{"compound": "orthorhombic lithium tellurate", "space_group": "Pbcn", "method": "G0W0@r2SCAN (with r2SCAN's spin-orbit coupling added)", "calculated E_g^dir (G0W0+SOC) [eV]": 5.30, "calculated offset of the smallest direct gap above the band gap in G0W0 with SOC [eV]": 0.00}